Computed values

formula	space group	system	functional	remark	result
4H-SiC	P63mc	interstitial Au, net spin 1 μB at charge 0 and 0 μB at charge -1, in a metastable form at charge 0	DD-r2SCAN	one charge is never the lowest (negative U); such barriers missed their lab check, and real ones can be far lower	electron capture barrier E_b (classical, CCD, initial charge state q = 0) 0.34 eV; nonradiative electron capture barrier in the Marcus approximation, charge state 0 before capture 0.23 eV; activation barrier for capture of a hole at charge -1, Marcus model 1.86 eV
baddeleyite-type hafnium oxide	-	Sn_Hf defect, overall spin moment 0 μB when the defect charge is 0, 1 μB when it is -1	r2SCAN	one charge is never the lowest (negative U); from an extrapolated curve; such barriers missed their lab check, and real ones can be far lower	electron capture barrier E_b (classical, CCD, initial charge state q = 0) 0.04 eV; nonradiative electron capture barrier in the Marcus approximation, charge state 0 before capture 0.05 eV
diamond cubic Si	Fd-3m	interstitial Fe next to interstitial H, net spin 2 μB at charge +1 and 3 μB at charge 0, in a metastable form at charge 0	DD-r2SCAN	one vibration describes it poorly; the carrier changes its orbital on the way; from an extrapolated curve; such barriers missed their lab check, and real ones can be far lower	electron capture barrier E_b (classical, CCD, initial charge state q = +1) 0.00 eV; nonradiative electron capture barrier in the Marcus approximation, charge state +1 before capture 0.00 eV
IGZO	P2/m	(V_O + Sn_Ga) complex, cations ordered, O site, first shell of 2 Ga + 2 Zn with mean distance 1.99 Å, m_tot = 0 μB at q = +3 and 1 μB at q = +2, metastable (not lowest-energy) state at q = +3	HSE06	one charge is never the lowest (negative U); the pair isn't bound at some charges; from an extrapolated curve; such barriers missed their lab check, and real ones can be far lower	electron capture barrier E_b (classical, CCD, initial charge state q = +3) 0.09 eV
monoclinic zirconia	P21/c	S_O defect, on O bonded to 3 Zr at 2.09 Å on average, magnetization 1 μB per cell at charge +5 and 0 μB per cell at charge +4, not the lowest-energy form at charge +4	HISS	it has rearranged away from the named sites; one charge is never the lowest (negative U); an unsure charge correction; the host also self-traps holes; such barriers missed their lab check, and real ones can be far lower	classical thermal barrier for hole capture from the 1D configuration-coordinate model, starting charge state +4 0.02 eV; activation barrier for capture of a hole at charge +4, Marcus model 0.02 eV
monoclinic gallium oxide	-	technetium-for-gallium substitution, on Ga bonded to 4 O at 1.84 Å on average, magnetization 1 μB per cell at charge +3 and 2 μB per cell at charge +2, not the lowest-energy form at charge +2	DD-r2SCAN	such barriers missed their lab check, and real ones can be far lower	electron capture barrier E_b (classical, CCD, initial charge state q = +3) 1.67 eV; nonradiative electron capture barrier in the Marcus approximation, charge state +3 before capture 1.82 eV
MgO	Fm-3m	P on O's site, net spin 0 μB at charge +5 and 1 μB at charge +4	HSE06	it has rearranged away from the named sites; one charge is never the lowest (negative U); an unsure charge correction; the carrier changes its orbital on the way; one vibration describes it poorly; from an extrapolated curve; such barriers missed their lab check, and real ones can be far lower	electron capture barrier E_b (classical, CCD, initial charge state q = +5) 1.88 eV
gallium nitride	-	Ru_i defect, total magnetic moment 1 μB for q = +1 and 0 μB for q = 0, metastable configuration at q = 0	HISS	one charge is never the lowest (negative U); a lower electronic state was found; the carrier changes its orbital on the way; such barriers missed their lab check, and real ones can be far lower	electron capture barrier E_b (classical, CCD, initial charge state q = +1) 0.29 eV; nonradiative electron capture barrier in the Marcus approximation, charge state +1 before capture 0.21 eV; activation barrier for capture of a hole at charge 0, Marcus model 1.20 eV
HZO	Pc	V_O defect, O site, 2 Hf + 2 Zr neighbours at a mean 2.19 Å, net moment 1 μB at charge +1 and 0 μB at charge 0, metastable form at charge +1	r2SCAN	such barriers missed their lab check, and real ones can be far lower	electron capture barrier E_b (classical, CCD, initial charge state q = +1) 0.09 eV; nonradiative electron capture barrier in the Marcus approximation, charge state +1 before capture 0.07 eV
β-silicon nitride	P63/m	Ga_Si defect, overall spin moment 1 μB when the defect charge is 0, 0 μB when it is -1	r2SCAN	from an extrapolated curve; such barriers missed their lab check, and real ones can be far lower	classical thermal barrier for hole capture from the 1D configuration-coordinate model, starting charge state -1 0.03 eV; activation barrier for capture of a hole at charge -1, Marcus model 0.04 eV
bixbyite In2O3	Ia-3	Al on In's site, on the In site with 6 O neighbours at a mean 2.18 Å, net spin 1 μB at charge +1 and 0 μB at charge 0, in a metastable form at charge +1	HISS	such barriers missed their lab check, and real ones can be far lower	electron capture barrier E_b (classical, CCD, initial charge state q = +1) 0.26 eV
carbon	Fd-3m	V_C defect, overall spin moment 3 μB when the defect charge is -1, 2 μB when it is -2	DD-r2SCAN	from an extrapolated curve; such barriers missed their lab check, and real ones can be far lower	electron capture barrier E_b (classical, CCD, initial charge state q = -1) 0.58 eV